With optB86b-vdW, we obtain for a neutral missing Ti atom (site 6 of 7) in ordered Hf0.125Ti0.875Si in Pm, no. 6 (32 atoms per supercell) a density of states within about 0.4 eV of the Fermi energy of 0.478 states/eV per atom.
Calculations on Bi substituting for Si (site 1 of 2) in alpha-Si3N4 in P31c (1 in 12) with r²SCAN+D3(BJ) yield a net spin magnetic moment per cell of 1 μB and a maximum atom-resolved spin moment of 0.255 μB.
Calculations on the (100) surface of KAlF4 in I-4m2 (18.3 Å film) with HSE06@PBE yield a calculated direct gap Eg,dir of 8.304 eV.
With vdW-DF-C09, we obtain for a 2D slab of NbSTe in R3m, no. 160 (2 ML) a density of states within about 0.2 eV of the Fermi energy of 1.124 states/eV per atom.
Calculations on neutral antisite Se on the S sublattice (next to 3 V) in WVS2Se2 in P3m1, no. 156 (pure-element reservoirs, 24-atom supercell) with DFT-PBE (remark: doubtful: it includes the strain energy of another functional's geometry) yield a defect formation energy of 0.50 eV.
With DFT (LDA), we obtain for the Zr2N(100) surface in P42/mnm, no. 136 (5.4 Å thick film) a density of states within about 0.2 eV of the Fermi energy of 1.307 states/eV per atom.
Calculations on WMoC in P3m1 with DFT-PBEsol yield a lattice constant a of 3.034 Å and a lattice constant c of 4.638 Å.
Calculations on a neutral missing Be atom (site 3 of 3) in ordered Be5Hf0.5Zr0.5 in P6/mmm, no. 191 (36 atoms per supercell) with DFT-PBEsol yield a density of states within about 0.4 eV of the Fermi energy of 0.304 states/eV per atom.
Calculations on a neutral Si-on-Ru antisite in FeSi-type RuSi in P213 (32-atom cell, Si-rich) with DFT-PBE (remark: doubtful: it includes the strain energy of another functional's geometry) yield a defect formation energy of 0.83 eV.
With SevenNet-l3i5+D3(BJ) (machine-learned potential), we obtain for GaNbS2Se2 in Pm, no. 6 a min. optical phonon freq. at Γ (imag. as negative) of -31.37 cm⁻¹.
With PBE+D3(BJ), we obtain for a sheet of Sb2S3 in R-3m (1 layer) a cleavage energy of 0.35 J/m^2.
Calculations on Cu4Mn2SiGeS8 in Pm with RPBE yield a maximum atom-resolved spin moment of 4.043 μB.